Computed values

At the RPBE//rev-vdW-DF2 level, the reaction Mo(PhEt)* → Mo* + PhEt* on Mo(111) (PhEt: ethylbenzene) (remark: this method puts whole depositions too far uphill) shows a reaction energy relative to isolated adsorbed species, without coadsorbate interactions of 1.09 eV.

According to optB88-vdW//rev-vdW-DF2, CH₂CCHC* → CHCCHC* + H* on Ru(101̄5) (remark: not checked against measurements) has a reaction energy relative to isolated adsorbed species, without coadsorbate interactions of 0.08 eV.